defect chalcopyrite Ga2ZnS4 (I-4, tetragonal); r2SCAN with independent particles and HSE06's gap, where absorption reaches 1 per μm; E(α = 1 μm⁻¹): 3.71 eV
MoLu2O6 (C2/c, monoclinic), gap: HSE06, wavelength: 589, thickness: 500; r2SCAN with independent particles and HSE06's gap, where absorption reaches 1 per μm (remark: 0.59 eV above the gap); E(α = 1 μm⁻¹): 3.78 eV